compound & system & functional & remark & bond length averaged over the stretching bonds [Å] \\
\hline
α-cristobalite SiO2(101) with 4.9 single silanols per nm² & band of the O-H stretch of hydrogen-bonded OH bonded to Si (the highest in wavenumber of 3 such; one mode per cell) at the reacting site after the step O-H* + Si(nPr)(OMe)3 → O-Si(OMe)3* + C3H8, 1.6 nm² cell & rev-vdW-DF2 & the product may have lower forms & 0.985 \\